DFT results

- LaIr intermetallic [Cmcm]: r2SCAN+rVV10 rigidity modulus 25 GPa, Young's modulus 69 GPa
- strontium platinum oxide SrPtO₃ [Pnma], (001)-oriented surface: r²SCAN γ_surf 1.42 J/m^2
- AlRbGeO₄ [P31c]: HSE theoretical bandgap energy 5.69 eV
- 1T-stannic sulfide: r2SCAN+rVV10 calculated density 4.39 g cm⁻³, E_hull (compound itself excluded from the hull) -86 meV/atom, atomization energy per atom 3.73 eV atom⁻¹ [expt.: density = 4.5 g/cm³ (hexagonal), cohesive energy = 3.49 eV per atom (heats of formation)]
- W2ReSi6 [Fmmm], interstitial H: r²SCAN binding energy of a single interstitial H atom -2.05 eV, ΔV_rel(H_i) 3.8 Å^3, net spin moment change of the simulation cell after inserting one hydrogen atom 0.00 μB
- GaAsO₄ (gallium(III) arsenate) [P2₁/c]: HSE theoretical minimum direct band gap 3.21 eV
- In₆Pt₆Ni₄Zr₁₀Sb₃Te [P1], neutral indium monovacancy (V(In)), In-rich limit: r²SCAN ΔEf 3.38 eV
- silver beryllium aluminum oxide AgBe₂AlO₄ [P3̄m1]: r2SCAN+rVV10 rigidity modulus 91 GPa, Young's modulus 238 GPa
- chalcopyrite zinc tin diphosphide [I4̄2d]: HSE theoretical bandgap energy 1.73 eV [expt.: band gap = 1.66 eV]
- lead copper oxide PbCu₂O₃ [Pmmn]: HSE cell volume per atom 17.3 Å³ per atom
- WTeO₆ [R3̄]: r2SCAN+rVV10 cell volume per atom 11.8 Å³ per atom
- magnesium nickel niobium oxide Mg₃NiNb₂O₉ [P321]: r²SCAN (remark: the magnetic order is undecided) site magnetic moment (max.) 1.64 μB, magnetization 0.15 T, E(lowest non-FM order) − E(FM) 0.0 meV per magnetic atom